K₃RbPd₂O₄ (Cm) was studied in DFT (PBEsol), where its static relative permittivity equals 10.